{"formula": "Ba2CdH6", "sg": "#139", "case": "neutral hydrogen vacancy (VH) (2-fold site), 36-atom cell", "xc": "hybrid DFT (HSE06)", "remark": "doubtful", "calculated widest DOS gap near the Fermi level E_F [eV]": 0.732, "total magnetization of the cell [μ_B]": 0.250, "maximum local spin moment [μ_B]": 0.015}
{"formula": "Mo2S3Te", "sg": "#25", "case": "neutral interstitial hydrogen (H(i)), 24-atom cell", "xc": "DFT (LDA)", "remark": "doubtful", "calculated widest DOS gap near the Fermi level E_F [eV]": 0.244}
{"formula": "Mg2Y3CrS8", "sg": "#166", "case": "bromine substitutional on sulfur (BrS) (next to 1 Mg and 3 Y), 1 in 16", "xc": "DFT (r2SCAN)", "calculated widest DOS gap near the Fermi level E_F [eV]": 1.280, "calculated highest occupied to lowest unoccupied eigenvalue gap [eV]": 0.000}
{"formula": "α-quartz GeO2", "sg": "P3121", "case": "Li substituting for Ge, 1 in 9", "xc": "hybrid DFT (HSE06)", "calculated widest DOS gap near the Fermi level E_F [eV]": 1.840, "calculated highest occupied to lowest unoccupied eigenvalue gap [eV]": 1.824, "total magnetization of the cell [μ_B]": 3, "maximum local spin moment [μ_B]": 0.800, "lab value": "undoped GeO2 (hexagonal, quartz type, P3121): band gap = 6.6 eV"}
{"formula": "AgNO3", "sg": "#167", "xc": "HSE03", "calculated widest DOS gap near the Fermi level E_F [eV]": 3.375, "calculated highest occupied to lowest unoccupied eigenvalue gap [eV]": 3.375}
{"formula": "AgBiW2O8", "sg": "C2/m", "xc": "hybrid DFT (HSE06)", "calculated widest DOS gap near the Fermi level E_F [eV]": 3.911, "calculated highest occupied to lowest unoccupied eigenvalue gap [eV]": 3.911}
{"formula": "Cd2SSe", "sg": "#156", "case": "neutral selenium vacancy (VSe) (site 1 of 2), 32-atom cell", "xc": "PBE0@PBE", "calculated widest DOS gap near the Fermi level E_F [eV]": 2.200, "calculated highest occupied to lowest unoccupied eigenvalue gap [eV]": 2.200}
{"formula": "Ca3BSbO3", "sg": "#194", "case": "chlorine substitutional on oxygen (ClO), 1 in 18", "xc": "hybrid DFT (HSE06)", "calculated widest DOS gap near the Fermi level E_F [eV]": 2.725, "calculated highest occupied to lowest unoccupied eigenvalue gap [eV]": 0.000}
{"formula": "CaH4SeO6", "sg": "C2/c", "case": "neutral O vacancy (next to 1 Se), 24-atom cell", "xc": "optB88-vdW", "calculated widest DOS gap near the Fermi level E_F [eV]": 2.825, "calculated highest occupied to lowest unoccupied eigenvalue gap [eV]": 2.825}
{"formula": "2H-ZnSe", "case": "scandium substitutional on zinc (ScZn), 1 in 24", "xc": "r2SCAN+D3(BJ)", "remark": "doubtful: the moment doesn't fit the electron count, so bands are partly filled on this k-mesh", "calculated widest DOS gap near the Fermi level E_F [eV]": 2.049, "calculated highest occupied to lowest unoccupied eigenvalue gap [eV]": 0.000, "lab value": "undoped ZnSe (wurtzite, P63mc): band gap = 2.79 eV (0 K)"}
{"formula": "CdZn5S6", "sg": "Cm", "case": "neutral S vacancy (site 4 of 6), 48-atom cell", "xc": "hybrid DFT (HSE06)", "calculated widest DOS gap near the Fermi level E_F [eV]": 2.954, "calculated highest occupied to lowest unoccupied eigenvalue gap [eV]": 2.954}
{"formula": "NaAg2AsO4", "sg": "#121", "xc": "hybrid DFT (HSE06)", "calculated widest DOS gap near the Fermi level E_F [eV]": 2.244, "calculated highest occupied to lowest unoccupied eigenvalue gap [eV]": 2.244}
{"formula": "InAsS3", "sg": "#62", "xc": "DD-RSH-CAM", "calculated widest DOS gap near the Fermi level E_F [eV]": 1.810, "calculated highest occupied to lowest unoccupied eigenvalue gap [eV]": 1.810}
{"formula": "zinc blende BeTe", "case": "iron substitutional on beryllium (FeBe), 1 in 16", "xc": "DFT (r2SCAN)", "remark": "doubtful: the run may have ended in a false, metastable or unconverged electronic or spin state", "calculated widest DOS gap near the Fermi level E_F [eV]": 1.165, "calculated highest occupied to lowest unoccupied eigenvalue gap [eV]": 0.000, "lab value": "undoped BeTe (F-43m): band gap = 2.8 eV (indirect)"}
{"formula": "hexagonal-diamond Ge", "xc": "DFT (LDA)", "remark": "doubtful: the k-points may have missed a band edge, or a crossing of bands", "calculated widest DOS gap near the Fermi level E_F [eV]": 0.268, "calculated highest occupied to lowest unoccupied eigenvalue gap [eV]": 0.268}
{"formula": "YCuSe2", "sg": "#156", "xc": "DFT (r2SCAN)", "calculated widest DOS gap near the Fermi level E_F [eV]": 1.380, "calculated highest occupied to lowest unoccupied eigenvalue gap [eV]": 1.380}
{"formula": "Y3ScO6", "sg": "R-3", "xc": "hybrid DFT (HSE06)", "calculated widest DOS gap near the Fermi level E_F [eV]": 6.199, "calculated highest occupied to lowest unoccupied eigenvalue gap [eV]": 6.199}
{"formula": "TlMnSbI6", "sg": "P312", "case": "neutral H interstitial, 27-atom cell", "xc": "SCAN0", "calculated widest DOS gap near the Fermi level E_F [eV]": 3.183, "calculated highest occupied to lowest unoccupied eigenvalue gap [eV]": 3.183, "total magnetization of the cell [μ_B]": 14, "maximum local spin moment [μ_B]": 4.583}
{"formula": "HgZn4STe4", "sg": "#8", "case": "neutral zinc self-interstitial (Zn(i)), 30-atom cell", "xc": "hybrid DFT (HSE06)", "calculated widest DOS gap near the Fermi level E_F [eV]": 1.040, "calculated highest occupied to lowest unoccupied eigenvalue gap [eV]": 1.040}
{"formula": "As2Se5", "sg": "Fdd2", "xc": "DFT (r2SCAN)", "calculated widest DOS gap near the Fermi level E_F [eV]": 2.300, "calculated highest occupied to lowest unoccupied eigenvalue gap [eV]": 2.300}
{"formula": "ZrTi2O6", "sg": "C2", "case": "neutral O vacancy (site 1 of 3), 36-atom cell", "xc": "hybrid DFT (HSE06)", "calculated widest DOS gap near the Fermi level E_F [eV]": 3.333, "calculated highest occupied to lowest unoccupied eigenvalue gap [eV]": 2.093}
{"formula": "ZnTa2N4", "sg": "#227", "xc": "RS-DDH", "calculated widest DOS gap near the Fermi level E_F [eV]": 0.888, "calculated highest occupied to lowest unoccupied eigenvalue gap [eV]": 0.888}
{"formula": "MgCdZnSe3", "sg": "#44", "xc": "DSH", "calculated widest DOS gap near the Fermi level E_F [eV]": 3.019, "calculated highest occupied to lowest unoccupied eigenvalue gap [eV]": 3.019}
{"formula": "Sr3Ca3As4P2", "sg": "#189", "xc": "hybrid DFT (HSE06)", "calculated widest DOS gap near the Fermi level E_F [eV]": 0.759, "calculated highest occupied to lowest unoccupied eigenvalue gap [eV]": 0.759}
{"formula": "KGeCl3", "sg": "#2", "case": "neutral chlorine vacancy (VCl) (2-fold site), 30-atom cell", "xc": "DD-RSH-CAM", "remark": "doubtful", "calculated widest DOS gap near the Fermi level E_F [eV]": 3.566}
{"formula": "ZrPt2S2Se4", "sg": "Cm", "case": "Sb substituting for S (next to 1 Pt and 2 Zr), 25% Sb", "xc": "HSE06+D3(BJ)", "calculated widest DOS gap near the Fermi level E_F [eV]": 0.234, "calculated highest occupied to lowest unoccupied eigenvalue gap [eV]": 0.000}
{"formula": "Li4SSe", "sg": "#123", "case": "phosphorus substitutional on sulfur (PS), 1 in 4", "xc": "RS-DDH", "calculated widest DOS gap near the Fermi level E_F [eV]": 1.607, "calculated highest occupied to lowest unoccupied eigenvalue gap [eV]": 1.167, "total magnetization of the cell [μ_B]": 1, "maximum local spin moment [μ_B]": 0.326}
{"formula": "Hf2SnGeO8", "sg": "Cmm2", "case": "Cl substituting for O (site 4 of 4), 1 in 32", "xc": "WC", "calculated widest DOS gap near the Fermi level E_F [eV]": 2.131, "calculated highest occupied to lowest unoccupied eigenvalue gap [eV]": 0.000}
{"formula": "Cu3NbSeTe3", "sg": "#160", "case": "phosphorus substitutional on selenium (PSe), 1 in 4", "xc": "DFT (r2SCAN)", "calculated widest DOS gap near the Fermi level E_F [eV]": 1.099, "calculated highest occupied to lowest unoccupied eigenvalue gap [eV]": 0.000}
{"formula": "Cd7ZnTe8", "sg": "#156", "xc": "hybrid DFT (HSE06)", "calculated widest DOS gap near the Fermi level E_F [eV]": 1.530, "calculated highest occupied to lowest unoccupied eigenvalue gap [eV]": 1.530}
{"formula": "KNa2VO4", "sg": "#121", "xc": "r2SCAN+D3(BJ)-ATM", "calculated widest DOS gap near the Fermi level E_F [eV]": 4.324, "calculated highest occupied to lowest unoccupied eigenvalue gap [eV]": 4.324}
{"formula": "CdZnS2", "sg": "#115", "case": "neutral cadmium vacancy (VCd), 32-atom cell", "xc": "hybrid DFT (HSE06)", "remark": "doubtful", "calculated widest DOS gap near the Fermi level E_F [eV]": 2.494, "total magnetization of the cell [μ_B]": 0.001, "maximum local spin moment [μ_B]": 0.041}